{"formula": "ScGeTe", "sg": "P4/nmm", "xc": "DFT-r2SCAN", "volume [Å³/atom]": 22.3}
{"formula": "Ac4GeSe3", "sg": "I4/mmm", "xc": "DFT-r2SCAN", "density [g/cm³]": 7.76, "energy above competing phases [meV/atom]": -3, "cohesive energy [eV/atom]": 5.13, "states at Fermi level [per eV per atom]": 0.38}